[r2SCAN on HSE06 geometries] bixbyite diindium trioxide, copper dopant on an indium site, charge 0, spin 1, on the In site with 6 O at a mean 2.18 Å, about S6 symmetry, nucleus: In with 6 O at 2.14 to 2.23 Å, 6.36 Å from the atom with the most spin, mean of 6 alike: Voronoi spin population of the atom = 0.000 electrons
[r²SCAN] cubic yttrium sesquioxide in Ia-3, vacancy–hydrogen complex (V_Y–H_i), charge state -2, at the Y site coordinated by 6 O at 2.25–2.33 Å (remark: such values missed their lab check): initial-state O 1s core-level binding energy shift relative to the pristine crystal for an atom 1.6 Å from the defect center = 0.64 eV, initial-state O 1s core-level binding energy shift relative to the pristine crystal for an atom 2.2 Å from the defect center = -1.12 eV, initial-state O 1s core-level binding energy shift relative to the pristine crystal for an atom 2.8 Å from the defect center = -1.06 eV, initial-state O 1s core-level binding-energy shift relative to the perfect crystal, averaged over 2 atoms 2.9 Å from the defect center = -1.27 eV, initial-state O 1s core-level binding energy shift relative to the pristine crystal for an atom 3.2 Å from the defect center = -1.17 eV, initial-state O 1s core-level binding energy shift relative to the pristine crystal for an atom 4.0 Å from the defect center = -0.35 eV
[RPBE//r2SCAN+rVV10] (10-14) CoCl2 surface, reaction Co(acac)* + Cl* → Co vacancy + CoCl(acac)(g) at a top Co atom (originally bonded to 5 Cl), 1.49 nm² supercell (remark: not checked against measurements): desorption energy of the volatile etch product = -0.12 eV
[ωB97X-D3(BJ)] gas-phase conversion of In(CH3)3 to In(SiHCl2)(CH3)2 via silylation by SiH2Cl2 with release of CH4: entropy of the singlet transition state relative to the separated reactants at 298 K and 1 bar = -163.4 J/(mol K), ZPE contribution to ΔH‡ relative to the separated reactants on the singlet surface = -1.5 kJ mol⁻¹
[r2SCAN+rVV10] Si(110), with one H on each top Si atom, after replacing 2.4 H per nm² by F, reaction H(surface) + 1/2 F2(g) → F(surface) + 1/2 H2(g), 1.25 nm² cell (remark: this method missed its lab check on metals): average reaction energy from zero to this coverage = -3.84 eV
[r2SCAN on HSE06 geometries] α-quartz silicon(IV) oxide, germanium–hydrogen complex (Ge_Si–H_i), charge 0, spin 1/2, about C1 symmetry, nucleus: O with 2 Si at 1.61 to 1.62 Å, 3.25 Å from the atom with the most spin (remark: this charge is never the stable one; in a test radical the isotropic part was over 25% off the all-electron value): ¹⁷O isotropic hyperfine coupling constant = -7.85 MHz, axial component of the ¹⁷O hyperfine tensor, (A∥ − A_iso)/2 = -1.52 MHz
[HSE06 ΔSCF on r2SCAN+rVV10 geometries] gaseous tris(acetylacetonato)aluminium (Al(acac)3), Al atom (bonded to 6 O), isolated gas-phase molecule (remark: its lab check passed, but lacked some of these elements): Al 2p3/2 binding energy shift relative to Al bonded to 3 Cl in gas-phase AlCl3 = -3.54 eV
[PBE0-D3(BJ)/SMD//B3LYP-D4 with no outer waters] aqueous complex formation ([Cu(C2H7NO)(H2O)4]^2+ + C2H7NO = [Cu(C2H7NO)2(H2O)2]^2+ + 2 H2O), ligand, in any protonation state: ethanolamine (remark: the same calculation in ωB97M-V/SMD missed its lab check; the method's mean absolute error on like measurements is 8.8 log units): log10 of the stability constant at 25 °C = 8.8
[rev-vdW-DF2] CH3C adlayer on the Ni-terminated δ-Ni2Si(100) surface (lattice parameters b < a < c), supercell area of 1.05 nm² (remark: not checked against measurements): adlayer formation energy per adsorbate at 1.0/nm², with gaseous CH4 and H2 as reference states = 2.02 eV, adlayer formation energy per adsorbate at 1.9/nm², with gaseous CH4 and H2 as reference states = 2.09 eV, adlayer formation energy per adsorbate at 2.9/nm², with gaseous CH4 and H2 as reference states = 2.24 eV, adlayer formation energy per adsorbate at 9.6/nm², with gaseous CH4 and H2 as reference states = 2.59 eV
[r²SCAN] D022 Al3Ti(112) with one adsorbed O atom per cell, in-plane cell area 110 Å²: average Al–O bond length between deposited atoms and the substrate = 1.85 Å, average Ti–O bond length between deposited atoms and the substrate = 1.93 Å
[r²SCAN] a-InGaZnO (In:Ga:Zn = 1:3:2), O atom (bonded to 1 In, 2 Ga and 1 Zn at 1.89 to 2.28 Å), defect-free quenched configuration #4 (remark: such values missed their lab check; a learned potential made the glass): nuclear quadrupole coupling constant C_Q of ¹⁷O = -2.98 MHz, EFG tensor asymmetry = 0.66
[PBEsol] polar orthorhombic (Pca21) Hf0.5Zr0.5O2 with Y on 12.5% of the cation sites and compensating vacancies on 3.12% of the O sites, (001) film at +2% biaxial strain, one quasi-random Hf14Zr14Y4O62 cell (remark: not checked against measurements): a-axis length = 5.350 Å, unit-cell edge b = 5.174 Å, lattice parameter c = 5.056 Å
[rev-vdW-DF2] MoOF3 on O/Mo(110) at an O precoverage of 10.7 atoms/nm², supercell area of 1.12 nm² (remark: the layer rearranges into a higher form than its reference, and a lower one may exist; the layer has a lower arrangement that the search missed): sum of net atomic Bader charges over the adsorbate = -1.36 e, change in work function due to adsorption = 0.49 eV, harmonic ν_max of the adsorbate = 662 cm^-1
[r²SCAN] InAs (indium monoarsenide) in F-43m, Ca substituting for In at the (110) antiphase boundary, after in-plane rigid-body translation from the ideal configuration, in the -1 charge state: QTAIM charge of Ca in the site adjacent to the fault plane = 1.40 e, nearest-neighbor distance of Ca on the site nearest the fault plane = 2.781 Å, QTAIM charge of Ca at a site remote from the fault = 1.43 e, shortest bond length of Ca in the bulk-like region away from the fault = 2.8 Å
[B2GP-PLYP-D3(BJ)//ωB97X-D3(BJ)] electron-attachment-induced OH loss from gas-phase SiF(OH) giving SiF⁻ (remark: not checked against measurements): thermochemical threshold E_th(0 K) = 4.68 eV
[r²SCAN] a-InGaZnO (In:Ga:Zn = 5:1:6), H atom (neighbours Ga at 1.59 Å (which has 3 O), In at 2.19 Å (3 O); nearest O at 2.68 and 2.76 Å) at an O vacancy holding one H (charge -1; as H on metal; the missing O was bonded to 1 In, 1 Ga and 1 Zn; nearest metals Ga at 1.6 Å, In at 2.2 Å, Zn at 2.9 Å, In at 3.3 Å and In at 3.5 Å) (remark: such values missed their lab check, which had only other elements; a learned potential made the glass; it may ionize in a larger cell; metals trap two of the electrons, and in HSE06 such forms are almost never as stable as charge +1): C_Q (e²qQ/h) of ²H = 0.071 MHz, EFG tensor asymmetry = 0.22
[r²SCAN] a-InGaZnO (In:Ga:Zn = 1:1:4), Zn atom (bonded to 5 O at 1.96 to 2.18 Å), defect-free quenched configuration #4 (remark: such values missed their lab check; a learned potential made the glass): nuclear quadrupole coupling constant C_Q of ⁶⁷Zn = -18.3 MHz, EFG tensor asymmetry = 0.45
[r²SCAN] CoSi2 (cobalt disilicide) in Fm-3m, silicon self-interstitial (remark: not checked against measurements; its lowest form is Si on Co's site plus Co interstitial): volume of migration = 3.8 Å^3, imaginary mode frequency at the transition state (absolute value) = 4.6 THz
[a mean-field microkinetic model on RPBE//rev-vdW-DF2 (worse than guessing on published processes)] thermal (plasma-free) ALD of Ru on Ru(10-15), Ru(Me-amd)2(CO)2 + H2O chemistry, doses: 10 Pa for 2 s then 100 Pa for 10 s, with 5 s purges, Me-amd: N,N'-dimethylacetamidinate (remark: this model missed its lab check; every site acts as a step edge in the model; the precursor already loosens a ligand as it lands; the model has no sink for the precursor's carbon, so any that stays limits growth; the window has gaps; near this end, growth that counts as self-limited may still rise with the dose): T_min of the ALD window (scan range 50–400 °C) = 225 °C
[LDA] antipolar Pbca phase of HfO2 with 6.25% of the cations replaced by Al, another 3.12% by Ti and 1.56% of the O atoms removed for charge compensation, fully relaxed, single Hf29Al2TiO63 SQS (remark: not checked against measurements): smallest of the three pseudocubic lattice parameters = 4.929 Å, intermediate pseudocubic lattice parameter = 4.970 Å, largest of the three pseudocubic cell lengths = 5.144 Å
[r2SCAN+rVV10] (100) HfF4 surface, reaction HfBr3* + F* + HBr(g) → HfBr4* + HF(g) at a top Hf atom (originally bonded to 6 F), 1.52 nm² supercell (remark: not checked against measurements; a state may be metastable): ligand uptake energy (negative = exothermic) = 1.14 eV
[DD-r2SCAN] wurtzite ZnO in P63mc, Pd on Zn's site, net spin 2 μB at charge +2 and 3 μB at charge +1 (remark: a lower electronic state was found; one vibration describes it poorly; from an extrapolated curve; such barriers missed their lab check, and real ones can be far lower): Marcus activation energy for electron capture by the defect in charge state +2 = 0.33 eV, Marcus barrier height for hole trapping at the defect with charge +1 = 0.26 eV
[r2SCAN + T-matrix and Boltzmann transport] zincblende aluminum monophosphide in F-43m, yttrium dopant on an aluminum site, uncharged defects, concentration 1×10^20 cm^-3 (remark: this method missed its lab check): κ_ph at T = 200 K = 58.3 W m⁻¹ K⁻¹, κ_ph at T = 400 K = 34.7 W m⁻¹ K⁻¹, κ_ph at T = 600 K = 24.9 W m⁻¹ K⁻¹
[rev-vdW-DF2] an adlayer of atomic P on Ni/Si-terminated NiSi(010) (axes b < a < c), 1.16 nm² cell (remark: not checked against measurements): adlayer formation energy per adsorbate at 0.9/nm², with gaseous PH3 and H2 as reference states = -1.43 eV, adlayer formation energy per adsorbate at 3.5/nm², with gaseous PH3 and H2 as reference states = -1.43 eV, adlayer formation energy per adsorbate at 5.2/nm², with gaseous PH3 and H2 as reference states = -1.21 eV, adlayer formation energy per adsorbate at 6.9/nm², with gaseous PH3 and H2 as reference states = -1.05 eV, adlayer formation energy per adsorbate at 10.4/nm², with gaseous PH3 and H2 as reference states = -0.81 eV, adlayer formation energy per adsorbate at 13.9/nm², with gaseous PH3 and H2 as reference states = -0.67 eV